[NiF(OH)(H2O)4] dissolved in water, octahedral, spin multiplicity 3 by B3LYP-D4/C-PCM with no outer waters → internuclear distance of the Ni–F bond 1.979 Å, bond length R(Ni–OH) 1.985 Å, shortest Ni–O(water) distance 2.147 Å, d_max(Ni–OH2) 2.156 Å